According to r²SCAN+SOC, Sr2PdAl (R3m) has a DOS within ~0.2 eV of EF of 0.815 states/eV per atom and an average vF of 4.072 10⁵ m/s.

At the PBEsol level, the (100) face of Pd4Au4Ag (I4/mmm) (8.4 Å film) shows a DOS within ~0.2 eV of EF of 0.924 states/eV per atom.

According to PBEsol, the (001) face of TaPt2 (Immm) (12.7 Å film) has a DOS within ~0.2 eV of EF of 0.846 states/eV per atom.

According to r²SCAN, a thin film exposing the (110) face of YScAuAg (about 10 Å thick) has a DOS within ~0.2 eV of EF of 0.849 states/eV per atom.

At the WC level, the (111) face of Ag3ZnIn8 (Pm-3m) (11.3 Å film) (remark: doubtful) shows a DOS within ~0.2 eV of EF of 0.431 states/eV per atom.

According to HSE06, the (110) surface of Pt5Cu4 (I4/mmm) (11.4 Å film) has a DOS within ~0.2 eV of EF of 0.532 states/eV per atom.

At the LDA level, the (110) face of quaternary Heusler MnRhCoSn (8.6 Å film) shows a DOS within ~0.2 eV of EF of 0.729 states/eV per atom, a spin polarisation of the electronic states near the Fermi level of 14.35 % and a maximum atom-resolved spin moment of 3.821 μ_B.

According to HSE06, the (10-10) face of MnNi5 (P-62m) (14.8 Å film) has a DOS within ~0.2 eV of EF of 0.246 states/eV per atom, a spin polarisation of the electronic states near the Fermi level of -9.84 % and a maximum atom-resolved spin moment of 3.983 μ_B.